compound; case; theory; remark; result
the reaction MoH2Cp2* + H* → MoHCp2* + H2* on Mo(110); -; harmonic transition-state theory on optB88-vdW//rev-vdW-DF2; "the same calculation in rev-vdW-DF2 missed its lab check on barriers; only an estimate, as no saddle converged"; "log10 of the forward rate coefficient in s⁻¹ per surface site at 200 °C, for unit coverages of the reactants -1.0; log10 of the forward rate coefficient in s⁻¹ per surface site at 300 °C, for unit coverages of the reactants 1.9; log10 of the forward rate coefficient in s⁻¹ per surface site at 400 °C, for unit coverages of the reactants 3.9; log10 of the reverse reaction rate per site in s⁻¹ at unit coverages and 300 °C -6.7"
amorphous In-Ga-Zn oxide (In:Ga:Zn = 3:2:1); "O atom (bonded to 2 In and 2 Zn; to 2 In and 1 Zn without the defect; 2.56 Å from the defect) at interstitial H (charge -1; as H on metal; nearest metals In at 1.9 Å, In at 2.0 Å, Ga at 2.8 Å, Ga at 3.0 Å and In at 3.5 Å)"; HSE06 on r²SCAN geometries; "such values missed their lab check; a learned potential made the glass; the structure isn't a minimum in HSE06; usually not the lowest form at this charge"; ¹⁷O QCC (C_Q) 2.53 MHz
initially bare bixbyite In2O3(111), after replacing 6.8 O per nm² by S; reaction O(surface) + 1/2 S2(g) → S(surface) + 1/2 O2(g), lateral cell area of 1.78 nm²; HSE06//r²SCAN+rVV10; not checked against measurements; avg. reaction energy, zero to current coverage 0.75 eV
AlMe3 adsorbed on TiN(111), with a full layer of O in the places of the next N; molecular adsorption, coverage 1.08 nm⁻²; r²SCAN+rVV10; "not checked against measurements; an idealized termination; counts from the monomer, though the vapour can be largely dimers; at best metastable, as a reacted form is lower in r2SCAN+rVV10; a bond of the surface opens"; E_ads (negative for stable adsorption) -1.10 eV
amorphous SiO2 surface with an OH density of 4.1 nm⁻²; "reaction O-H* + MoO2Br2 → O-MoO2Br* + HBr at a full inhibitor layer of (dimethylamino)trimethylsilane (bound by SiMe3(NMe2) + H* → SiC3H9* + C2H7N; 2.8 per nm²), lateral cell area: 1.45 nm²"; r²SCAN+rVV10; "one patch of a glass that a learned potential made; the slab has a lower form"; "transition-state Bader charge of the reacting O atom -1.39 e; transition-state Bader charge of the reacting H atom 0.46 e; transition-state Bader charge of the reacting Mo atom 2.47 e; transition-state Bader charge of the reacting Br atom -0.50 e"
anatase TiO2 with 1 Ga for Ti and 1 Sb for Ti in 8 formula units; lowest arrangement found, stress-free, space group P-42m, the ideal anatase cell's axes a ≤ b; r²SCAN+rVV10; this method missed its lab check; "soft-mode frequency ωs in the a direction 262 1/cm; polar soft-mode frequency ωSM along b 262 1/cm; frequency of the c-polarised soft phonon 330 1/cm; Δε_soft/ε_ion along a 0.57; proportion of the ionic dielectric response along b arising from the soft phonon 0.57; fraction of the c-axis ionic permittivity due to the soft mode 0.34"
bare (111) face of copper; "reaction Hf(NEtMe)4 → C12H31HfN4* + H* (by C-H scission; Hf(NEtMe)4 = tetrakis(ethylmethylamido)hafnium) at a full inhibitor layer of ethanol (bound by EtOH → C2H5O* + ½ H2; 4.7 per nm²), 1.48 nm² surface unit cell, gas-phase pressure of 10 Pa"; transition-state theory on rev-vdW-DF2//r²SCAN+rVV10; "not checked against measurements; an unconfirmed saddle; assumes that the H is carried off; the inhibitors move aside, over an unknown barrier; with estimated vibrations"; "log10 of the net rate per site in s⁻¹ at 150 °C, for this reaction in the absence of competing ones -16.9; log10 of the net rate per site in s⁻¹ at 250 °C, for this reaction in the absence of competing ones -14.5; log10 of the net rate per site in s⁻¹ at 350 °C, for this reaction in the absence of competing ones -12.8"
Sr2TiO4 in the Ruddlesden-Popper structure with 2 substitutional Pb on the Sr sublattice per 4-formula-unit cell; lowest arrangement found, stress-free, space group P-1, the ideal Ruddlesden-Popper cell's axes a ≤ b, single domain at 0 K and fixed strain; GGA-PBEsol; the same calculation in r2SCAN+rVV10 missed its lab check; "directionally averaged static relative permittivity εr 57.6; static dielectric constant ε0 in the a direction 97.0; static dielectric tensor component εbb 49.5; total (ionic + electronic) dielectric constant in the c direction 26.2"
ion-pair production in the gas phase (e + GeHF2Cl → GeF2Cl⁺ + H⁻ + e); -; PBE0-D3(BJ)//ωB97X-D3(BJ); not checked against measurements; 0 K thermochemical threshold energy 12.22 eV
lithium interstitial in amorphous Al2O3; electron chemical potential at midgap; r²SCAN; "not checked against measurements; a learned potential made the glass"; preferred charge state 1 e
an O vacancy near the interface of Hf0.5Zr0.5O2/SiO2 on Si(001); 0.8 Å into the amorphous SiO2 from interface 3, the second interface of SiO2 with Hf0.5Zr0.5O2, at a site bonded to 1 Hf + 1 Si + 1 Zr, Fermi level at the VBM of Si, against O2 molecules; r²SCAN; "one site in one model; the defect moves or rebonds away from this site; not converged with the cell's size; not checked against measurements"; E^f (q = 0) 5.43 eV
unpassivated, adsorbate-free Ge(001) surface, 2×1; "reaction BH3(g) → BH2* + H* (dissociative adsorption; BH2 goes to the Sn atom and H to the Ge atom) at the two atoms of one dimer (bare Ge and bare Sn), 2.56 nm² slab cell"; HSE06-D3(BJ)//r²SCAN+rVV10; r2SCAN+rVV10 missed its lab check on barriers; "TS energy vs. separated reactants -0.91 eV; energy barrier of the reverse step 0.26 eV"
lone rhodium adatom at an A step on Rh(111) whose edge has silver in every second site; -; r²SCAN+rVV10; "this method missed its lab check on barriers; the adatom is metastable, as it's lower once it enters or rearranges the surface; the slab's magnetism may be an artefact; the added element's arrangement is assumed"; "activation energy for adatom hopping on the upper terrace 0.280 eV; activation energy for adatom hopping along the foot of the step 0.692 eV; ΔEES for the hopping mechanism, ETS(descent) − ETS(terrace) 0.975 eV; Ehrlich–Schwoebel barrier for exchange (step-descent saddle energy minus terrace saddle energy) 0.197 eV"
the gas-phase abstraction Pt(acac)2 + H → Pt(CH3C(O)CHC(CH2)O)(acac) + H2; acac: acetylacetonate; PBE0-D3(BJ)//ωB97X-D3(BJ); the same calculation in ωB97M-V missed its lab check on activation energies; activation enthalpy at 298 K relative to the separated reactants on the doublet surface 14.8 kJ/mol
Si2Cl6 adsorbed on H-terminated Si(100)-(2×1) with one H per dimer atom; molecular adsorption, coverage 0.85 nm⁻²; RPBE-D3//r²SCAN+rVV10; not checked against measurements; E_ads (negative for stable adsorption) -0.43 eV
cyclo[CH2CH2CH2CHCH]* on Al-terminated RuAl(100); -; rev-vdW-DF2; -; "zero-point energy change on adsorption (ΔZPE) -0.04 eV; Bader charge on the adsorbate (net) -1.49 e; work function change upon adsorption at one adsorbate per 1.07 nm² 0.31 eV; top harmonic vibrational frequency of the adsorbed species 2971 1/cm"